*COH → *CO + *H on theta-CuAl2(001) (Al-terminated) | harmonic transition-state theory on RPBE//rev-vdW-DF2 | log10(k_f/s⁻¹) at 200 °C 1.2 | log10(k_f/s⁻¹) at 300 °C 3.1 | log10(k_f/s⁻¹) at 400 °C 4.5 | log10 k_b (s⁻¹ per site, unit coverages) at 300 °C 2.8